Calculated properties

Formula; System; Functional; Remark; Result
proton bound to O at the head-to-tail 90° domain wall on (101) in tetragonal PbTiO3; charge: +1, defect position (nonpolar parent cell): (0.5, 0.5, 0), domain-wall area per defect: 89 Å²; r²SCAN+rVV10; "not checked against measurements; a lower bound"; intrinsic domain-wall motion barrier (no defect) for the same wall area 0.043 eV
amorphous HfO2/amorphous Al2O3 heterostructure; "O atom (bonded to 3 Al at 1.73 to 1.89 Å; 1.8 Å from the defect's centre; 3.1 Å into the amorphous Al2O3 from the interface) at an O vacancy (charge +2; 1.9 Å into the amorphous Al2O3 from the interface) in a stack"; r²SCAN ΔSCF on HSE06 geometries; "atoms' shifts narrowly missed their lab check; one small model of the interface; includes a wider rearrangement of the stack; the band offset between the layers probably has the wrong sign"; core-level shift (CLS) of O 1s from its mean binding energy inside the pristine (defect-free) amorphous HfO2 1.48 eV
clean p(2×2)-reconstructed Ge(100) surface with asymmetric (buckled) dimers after uptake of 1.6 N atoms/nm²; lateral cell area of 1.28 nm²; r²SCAN+rVV10; "a rebuilt layer, which a real surface needn't reach; this method missed its lab check on level shifts"; vacuum-level shift ΔE_vac from the unmodified surface, with the slab-interior potential as reference -0.04 eV
pristine surface of amorphous InGaZnO4; Ga atom (bonded to 3 C, and to O of the surface) of intact adsorbed GaMe3, surface coverage 0.86 nm⁻²; r²SCAN+rVV10; "one small patch, and a learned potential made the glass; at best metastable, as a reacted form is lower"; "shortest Ga-C bond distance 1.95 Å; Ga-C bond length (max) 2.08 Å; Ga(adsorbate)-O(surface) bond distance 2.00 Å; z coordinate relative to the highest non-hydrogen atom of the slab without adsorbate 1.3 Å"
gaseous W(C6H6); name: (benzene)tungsten; ωB97M-V//ωB97X-D3(BJ); a ground state's spin is unsure; "proportion of W 5d character in the extra electron's orbital in the optimised anion structure 73 %; proportion of W 6s character in the extra electron's orbital in the optimised anion structure 18 %; r.m.s. radius of the attached electron's orbital in the geometry-optimised anion 1.6 Å"
otherwise hydrogen-terminated Si(110) surface; reaction PH3(g) → PH2* + H* (dissociative adsorption) at two bonded surface atoms (bare Si and bare Si), 1.25 nm² slab cell; transition-state theory on HSE06-D3(BJ)//r²SCAN+rVV10 with a CCSD(T) cluster correction; r2SCAN+rVV10 missed its lab check on barriers; "log₁₀ of the first-order rate constant for reaction from the adsorbed state, in s⁻¹, at 800 °C 9.5; log₁₀ of the first-order rate constant for reaction from the adsorbed state, in s⁻¹, at 1000 °C 10.0"
non-crystalline Ga-Zn oxide of metal composition Ga:Zn = 1:5; "O atom (neighbours Zn at 1.95 Å (which has 4 O), Zn at 1.95 Å (4 O), Ga at 2.08 Å (4 O), Zn at 2.11 Å (5 O); 3.87 Å from the defect) at an O vacancy holding one H (charge -1; as H on metal; the missing O was bonded to 1 Ga and 3 Zn; nearest metals Zn at 1.4 Å, Zn at 1.9 Å, Zn at 2.0 Å, Ga at 2.3 Å and Zn at 3.3 Å)"; LAK on r²SCAN geometries; "such values missed their lab check; a learned potential made the glass; it may ionize in a larger cell; metals trap two of the electrons, and in HSE06 such forms are almost never as stable as charge +1"; "nuclear quadrupole coupling constant C_Q of ¹⁷O 3.47 MHz; asymmetry parameter of the nuclear quadrupole interaction 0.40"
gaseous PtF6; -; r²SCAN-D4//ωB97X-D3(BJ); "the singlet is spin-contaminated, so the true gap may be twice this; strong spin-orbit coupling is left out"; E_S − E_T 15.9 kJ/mol